r2SCAN gives HfIn2F11 (Ibam, #72) a F 2p electron count per atom (filled states) of 5.6 and a centre of gravity of the occupied F 2p states with respect to the top of the valence band of -1.76 eV.

r2SCAN predicts that MgAu3 (I4/mmm) has an Au 5d electron count per atom (filled states) of 9.8 and a centre of gravity of the occupied Au 5d states with respect to the Fermi energy of -4.80 eV.

HSE06 gives C16H16N2O2S2 (C2/c, #15) a calculated Eg^dir of 4.83 eV and a calculated E_gap with SO coupling of 4.81 eV.

r2SCAN gives GaFeHf2 (P4/mmm, #123) an ε2 at 0.5 eV excluding the intraband (Drude) term of 44, an ε2 at 0.75 eV excluding the intraband (Drude) term of 36, an ε2 at 1 eV excluding the intraband (Drude) term of 31, an ε2 at 1.25 eV excluding the intraband (Drude) term of 26, an ε2 at 1.5 eV excluding the intraband (Drude) term of 21 and an ε2 at 2 eV excluding the intraband (Drude) term of 22.

r2SCAN predicts that InAg6Ba2 (P-3m1, #164) has a reflectance at a wavelength of 450 nm of 59 %, a reflectance at a wavelength of 550 nm of 66 %, a reflectance at a wavelength of 633 nm of 68 % and a reflectance at a wavelength of 650 nm of 67 %.

r²SCAN+rVV10 gives C40H32N2O2 (C2, #5) an avg. Bader vol. (C) of 10.5 Å3, an avg. Bader vol. (H) of 6.3 Å3, an avg. Bader vol. (O) of 16.2 Å3 and an avg. Bader vol. (N) of 14.8 Å3.

r²SCAN+rVV10 gives Bi3La7N2 (I4/mmm, #139) a Re(ε) at 633 nm of 5.8 and an optical dielectric constant (imaginary part, 633 nm) of 6.0.

r2SCAN gives BaLiCsF4 (Cmcm, #63) a mean atomic volume of 17.0 Å^3/atom.

r²SCAN shifted to the HSE06 gap+SOC predicts that Cs2RbBi2Br9 (P321) has a calculated E_onset − Eg of 0.19 eV, a threshold energy for direct absorption of 10 per micrometer of 2.67 eV, an α at 589 nm (direct transitions only) of 0.00 per μm and a limiting efficiency of a 0.5-micrometre-thick solar cell based on the direct absorption spectrum of 11.0 %.

r²SCAN+rVV10 gives ZnNaPSe4 (I-4, #82) a mean atomic volume of 27.0 Å^3/atom.

r²SCAN+rVV10 gives AuInSe2 (P-1) a ratio of bulk modulus to shear modulus of 3.32, a vl of 2.35 km s⁻¹, a transverse elastic wave velocity vt of 1.09 km s⁻¹, a vm of 1.23 km s⁻¹, a ΘD of 122 K and a minimum lattice thermal conductivity κ_min of 0.28 W/(m·K).

HSE06 gives MnHgNa2Br6 (R3, #146) a calculated Eg^dir of 2.36 eV and a calculated E_gap with SO coupling of 2.34 eV.